Simulation summary

r2SCAN on HSE06 geometries predicts that the vacancy–magnesium complex (VIn–MgIn) in cubic In₂O₃ (charge -1, spin 1/2, on the In site with 6 O at a mean 2.18 Å and the In site with 6 O at a mean 2.19 Å, about C1 symmetry, nucleus: O with 1 O at 1.31 Å and 2 In at 2.42 to 2.49 Å, 1.31 Å from the atom with the most spin) (remark: in a test radical the isotropic part was over 25% off the all-electron value) has a ¹⁷O Fermi contact term of -66.7 MHz and an anisotropic ¹⁷O hyperfine coupling constant b (A∥ = a + 2b) of -77.0 MHz.
ωB97M-V//ωB97X-D3(BJ) gives gaseous BH2(CF3) (name: (trifluoromethyl)borane) a root-mean-square orbital radius r_rms of the electron removed by vertical ionization of 1.6 angstrom.
ωB97M-V//ωB97X-D3(BJ) predicts that the gas-phase dissociative ionization e⁻ + ZnMe(vinyl) → Zn(vinyl) + CH3⁺ + 2 e⁻ (remark: not checked against measurements) has a 0 K thermochemical limit for the reaction of 12.96 eV.
PBEsol on HSE06 geometries gives Al on Zr's site next to a vacancy of O in HfZrO4 in Pc (polar orthorhombic phase, Hf and Zr in alternate (001) planes, charge +2, spin 1/2, on the O site with 2 Hf and 2 Zr at a mean 2.19 Å, about C1 symmetry, nucleus: Zr with 7 O at 2.04 to 2.51 Å, 2.51 Å from the atom with the most spin) a CQ(⁹¹Zr) of -35.5 MHz and a Voronoi atomic spin population ρ of -0.005 electrons.